DFT results

crystal  symmetry  case  functional  remark  electron effective mass m* [m_e]
Mg2HgZnTe4  P3m1, #156  -  r²SCAN  -  0.10
ordered GaTe0.5S0.5  C2/m, #12  -  LDA (VWN)  doubtful  0.16
K2NaYCl6  R-3, #148  -  WC  doubtful  1.84
ordered Sn0.25Si0.75O2  P-4m2, #115  -  HSE06  -  0.71
Mg2GeSi2O8  C2/m  -  r²SCAN  -  0.43
In4AlP2Sb3  Cm, #8  -  r2SCAN+rVV10+SOC  doubtful: the gap is so narrow that the bands may be inverted  0.04
Mg6Zn3HgS2Te8  Cm, #8  -  PBEsol  -  0.16
CsScS2  P6_3/mmc, #194  -  r²SCAN  -  0.58
Pb6Sn2TeS3Se4  Cm, #8  -  r²SCAN  -  0.19
InAl3As2Sb2  Cm, #8  -  r²SCAN  -  0.17
CuCo2As2O8  P-1, #2  -  HISS  doubtful  4.36
In2GaAl2As5  C2, #5  -  PBEsol  -  0.05
Co3RhAs4P4  P1  -  PBEsol  -  0.81
Hf2PtS3Se3  Cm, #8  2D sheet, 2 monolayers  r2SCAN+D3(BJ)  doubtful  0.99
TlHBr2  I4/mcm, #140  -  r²SCAN  -  0.31
K2H2SSe  P-1, #2  -  MS-B86bl  -  0.43